Simulation summary

When CsFe2TeSe2 (Cmcm) is calculated with r2SCANh, the calculated band gap is 1.8 eV.